DFT results

[ωB97M-V//r2SCAN+rVV10] SOCl2 adsorbed on Si(111), with one H on each top Si atom, coverage 0.87 per nm², intact (remark: not checked against measurements; at best metastable, as a reacted form is lower in r2SCAN+rVV10): E_ads (negative for stable adsorption) = -0.35 eV
[r2SCAN+rVV10] Q³ α-cristobalite SiO2(101) surface (4.9 SiOH nm⁻²), band of the torsion of CH3 bonded to C (mixed with the skeletal bend at N bonded to two C and Hf; 2 modes per cell) at the reacting site after the step O-H* + Hf(NEt2)4 → O-Hf(NEt2)3* + HNEt2, A_cell = 1.6 nm² (remark: such values missed their lab check in r2SCAN+rVV10; the product may have lower forms; less sure, as it couples to atoms that were held): harmonic freq. (intensity-weighted avg.) = 317 cm^-1, ν̃_harm with H replaced by ²H = 264 cm^-1